Simulation summary

Cu in Fm-3m, K<sub>Cu</sub> / PBEsol on r2SCAN geometries (remark: not checked against measurements) / heat of solution of K from bulk potassium 4.19 eV
hydroxylated α-cristobalite SiO<sub>2</sub>(101) (4.9 OH/nm², single silanols), etch step (*CH2)SiF3 + H2O(g) → *CH3 + SiF3(OH)(g) (H2O breaking the last Si-C back bond), 1.63 nm² surface cell / HSE06-D3(BJ)//r2SCAN+rVV10 with a CCSD(T) cluster correction (remark: r2SCAN+rVV10 missed its lab check on barriers) / barrier height ΔE‡ above the adsorbed pre-reaction complex 2.26 eV / TS energy relative to isolated reactants 1.70 eV / reverse barrier height measured from the adsorbed product state 3.05 eV
4H-SiC in P63mc, interstitial C next to interstitial O, 4H polytype, charge -1, Cs symmetry, local vibrational mode: the 4th highest of 5 found about its light atoms, mostly of atoms other than the defect's C and O, in a phonon gap / r2SCAN (remark: its lab check passed, but had no case like this) / ν<sub>harm</sub> 699 1/cm / vibrational frequency in the harmonic approximation with the defect's C labelled as ¹³C rather than ¹²C 697 1/cm / harmonic frequency ω with the defect oxygen atom labeled as ¹⁸O instead of ¹⁶O 697 1/cm
single HCl molecule + free-standing graphene with a 6-atom, single-hexagon pore / RPBE-D3(0) on r2SCAN+rVV10 geometries (remark: r2SCAN+rVV10 missed its lab check on the few such cases measured; the molecule can also react with the sheet) / energy of the physisorbed state relative to the separated adsorbate and surface -0.235 eV
SiHCl<sub>3</sub> on the clean rutile SnO<sub>2</sub>(110) surface, 0.78 intact molecules per nm² / r2SCAN+rVV10 (remark: not checked against measurements; depends on the slab's thickness; at best metastable, as a reacted form is lower in r2SCAN+rVV10) / adsorption energy (negative if bound) -1.11 eV
Cl adatom on Au(100) / RPBE (remark: the same calculation in r2SCAN+rVV10 missed its lab check on barriers) / minimum activation energy for surface diffusion by hopping 0.152 eV
gaseous BeCl2 in the saturated vapor over solid BeCl2, framework structure, space group I41/acd, 16 formula units per primitive cell / r2SCAN-D4//rev-vdW-DF2 (remark: the same calculation in rev-vdW-DF2 missed its lab check on differences between like compounds; melting and decomposition are ignored) / vapor mole fraction y<sub>i</sub> at P<sub>sat</sub> = 1 Torr 0.59
bare Si(100), with buckled dimers (p(2×2)), N atom (in C9H17HfN2; bonded to 2 C and Hf, and to Si of the surface) of the adsorbed product of the step HfCp(NMe2)3 → Hf(C5H5)(NMe2)2* + NMe2*, coverage 0.85 per nm² / HSE06 ΔSCF on r2SCAN+rVV10 geometries (remark: not checked against measurements; the product may have lower forms) / core-level N 1s binding-energy shift relative to N bonded to 2 C and Hf in gaseous HfCp(NMe2)3, a mean over 3 such atoms 1.64 eV
ZnO (P63mc) with Re on 2.78% of the Zn sites (1.2×10²¹ cm⁻³), periodic array of neutral dopants, at the undoped r2SCAN lattice, lowest competing form, site symmetry m / r2SCAN (remark: not checked against measurements) / ΔE relative to the preferred form with site symmetry 1 0.17 eV / mean radius R<sub>1</sub> of the first coordination shell of Re 2.024 angstrom / d<sub>min</sub>(Re–NN) 1.842 angstrom / longest first-neighbour distance around the rhenium atom 2.116 angstrom / distance of Re from the ideal lattice position 0.56 angstrom / magnetic moment per dopant atom 1.17 μ_B
missing oxygen atom in a low-density amorphous InGaZnO<sub>4</sub> network of 4.75 g/cm³, structure 8, 168 atoms per cell / HISS + transition-state theory with r2SCAN prefactors (remark: a learned potential made the glass; not checked against measurements; corrected for the glass's own relaxation; a lower path may be missing) / log10 of the Arrhenius prefactor of the diffusivity in cm²/s for charge +2 between 100 and 400 °C -2.6
Co(CH<sub>2</sub>CHCH<sub>2</sub>)(CO)<sub>3</sub>* dissociation to Co(CH<sub>2</sub>CHCH)(CO)<sub>3</sub>* + H* on the (111) face of Si-terminated CoSi<sub>2</sub> carrying 6.1 CH<sub>2</sub>CHCH<sub>2</sub> per nm², surface cell area 1.49 nm² / optB88-vdW//rev-vdW-DF2 (remark: the same calculation in rev-vdW-DF2 missed its lab check on clean surfaces' barriers; the surface itself rearranges; it binds differently on the clean surface) / transition-state energy relative to that on the clean surface, both referenced to the gas phase 2.06 eV
Ti(HCl)CpNCl2 adsorbed on N/Ti-terminated TiN(100) / RPBE//rev-vdW-DF2 (remark: the same calculation in rev-vdW-DF2 missed its lab check; some starts fell apart, so it may be short-lived) / energy of formation from Ti(s), CH<sub>4</sub>(g), HCl(g), NH<sub>3</sub>(g) and H<sub>2</sub>(g) 3.33 eV
Sc_Ti defect at a depth of 4.6 Å in Si/Ti-terminated C54-TiSi<sub>2</sub>(131), lattice parameters a < b < c / rev-vdW-DF2 (remark: this method missed its lab check on pure metals) / reaction energy ΔE for host + Sc(s) → Sc-substituted host + Ti(s) 0.64 eV
Al8 As7 Sb1 in F-43m, H<sub>Sb</sub>, ordered alloy / DD-RSH-CAM / (2+/0) CTL above the VBM 0.67 eV / (2+/0) CTL below the CBM 1.11 eV
unmodified niobium (110), ordered monolayer of the amine C12H27N (R-NH2 → RNH2*, R = dodecyl) / optB88-vdW on rev-vdW-DF2 geometries (remark: this kind of calculation missed its lab check) / most favourable monolayer density in terms of energy per molecule (of 3.72, 4.34 and 5.21) 3.72 molecules/nm²
bare ZnO(10-10) in the wurtzite structure, ordered monolayer of the phosphonic acid C12H24F3O3P (R-PO(OH)2 → RPO3H* + H*, R = 12,12,12-trifluorododecyl, H* on a surface anion), 2.39 molecules/nm², 2 per cell / r2SCAN+rVV10 on rev-vdW-DF2 geometries (remark: not checked against measurements; protons moved, so the layer isn't quite the equation's product) / energy change per molecule on reaction of the gas with the uncoated surface (negative if energy is released) -4.39 eV
a 5-atom Nb cluster on monolayer WS2, unreacted with the surface / r2SCAN+rVV10 (remark: this method missed its lab check; the flat form isn't level) / heaped or upright form energy, taken relative to the flat-lying form -1.63 eV
reaction of H<sub>3</sub>PO<sub>4</sub> with TaO(OH)<sub>2</sub>–OTaO(OH)<sub>2</sub> (model compound for Ta<sub>2</sub>O<sub>5</sub>) that cleaves the Ta–O linkage in aqueous solution, explicit solvation +1 H₂O, etchant 1 mol·L⁻¹, initial binding of the incoming group at the metal / LC-ωPBE-D3(BJ)/SMD//B3LYP-D4 (remark: this method missed its lab check; the metal has fewer neighbors than in many solids, so may react far more easily than its film; the metal may hold too few waters; ωB97M-V's barriers on metals are below measured ones; forms with a further bridge, which can be much lower, were left out) / Gibbs free energy barrier at 25 °C (largest rise from the reactants or any preceding minimum) 65.4 kJ/mol / log10 of the Eyring rate constant per bond (s⁻¹) at 25 °C and 1 M etchant 1.3
Al1 Ru1 in Pm-3m, randomly distributed substitutional Sn on Al sites, Al-site fraction 12%, overall site fraction 6.1/100 / r2SCAN on PBEsol geometries / electronic density of states at the Fermi energy, N(E<sub>F</sub>) 0.73 states/(eV atom)
amorphous In-Zn oxide (In:Zn = 1:1), O atom (neighbours Zn at 1.92 Å (which has 4 O), Zn at 2.01 Å (4 O), In at 2.22 Å (5 O), In at 2.27 Å (6 O)), defect-free, quenched sample 7 / LAK ΔSCF on r2SCAN geometries (remark: not checked against measurements; a learned potential made the glass) / ΔE<sub>B</sub>(O 1s) with respect to the pristine-film O average -0.23 eV
bare InAs(110) surface, neutral O atom on As's site, 1.57 nm² surface cell / rev-vdW-DF2//r2SCAN+rVV10 (remark: r2SCAN+rVV10 missed its lab check) / ΔE<sub>seg</sub> from layer 6 to the surface layer, negative when the atom prefers the surface layer -0.48 eV / segregation energy from the sixth atomic layer to the second atomic layer, negative if favourable -0.18 eV / 6th-to-3rd-layer segregation energy, negative when segregation is favoured 0.08 eV / energy of the atom in the fourth layer relative to the sixth layer -0.04 eV
beta-Ga<sub>2</sub>O<sub>3</sub>, (Hf<sub>Ga</sub> + V<sub>Ga</sub>) complex, first Ga site 4-coordinate by O, mean 1.84 Å, second Ga site 4-coordinate by O, mean 1.84 Å, spin-only moments 2 μB (charge +2) and 1 μB (charge +1) / HISS + one-dimensional multiphonon theory with HSE06 coupling (remark: one charge is never the lowest (negative U); the pair isn't bound at some charges; the carrier changes its orbital on the way; one vibration describes it poorly; other routes probably dominate; such values missed their lab check badly, and real capture can be far faster) / electron capture cross section by direct multiphonon emission at 300 K for the defect in charge state +2 9.7e-18 cm²
SiH(NMe2)3 adsorbed on bare hexagonal La2O3(0001), 0.83 intact molecules per nm² / rev-vdW-DF2//r2SCAN+rVV10 (remark: not checked against measurements) / adsorption energy (negative if bound) -0.98 eV
Ni/Mo(110) (single adatom, 3% biaxial tensile strain) / transition-state theory on RPBE with r2SCAN+rVV10's prefactor (remark: not checked against measurements) / hop frequency per pathway in the easiest direction at 25 °C 640000 s⁻¹ / hop frequency per pathway in the easiest direction at 100 °C 1.2e+07 s⁻¹ / hop frequency per pathway in the easiest direction at 250 °C 3.2e+08 s⁻¹ / hop frequency per pathway in the easiest direction at 400 °C 2e+09 s⁻¹